copper (Cu) was studied in GGA-PBE, where its ρ_calc equals 8.874 g/cc, its mean NN distance equals 2.562 Å, its lattice parameter a equals 3.623 Å and its mean distance between the copper site and the 12 closest atoms equals 2.562 Å. When it is measured, the density is 8.96 g/cm³ (fc cubic, 293 K) and a = 3.61 Å (fcc, 298 K).

MoTaS4 [P-6m2] was studied in r2SCAN+D3(BJ), where its ρ_calc equals 6.004 g/cc, its mean NN distance equals 2.433 Å, its lattice parameter a equals 3.247 Å, its length of lattice vector c equals 12.27 Å and its mean distance between the tantalum site and the 6 closest atoms equals 2.448 Å.

Pt4S5Se3 [Cm] was studied in GGA-PBEsol, where its ρ_calc equals 7.542 g/cc, its mean NN distance equals 2.402 Å, its lattice parameter a equals 12.20 Å, its lattice constant b equals 7.308 Å, its length of lattice vector c equals 7.037 Å and its cell angle beta (conventional cell) equals 124.2 deg.

Within GGA-PBE, ordered SrHf0.5Ti0.5O3 [P4/mmm] is found to have a ρ_calc of 6.255 g/cc, a mean NN distance of 2.161 Å, a lattice parameter a of 5.702 Å, a length of lattice vector c of 4.063 Å and a mean distance between the titanium site and the 6 closest atoms of 1.986 Å.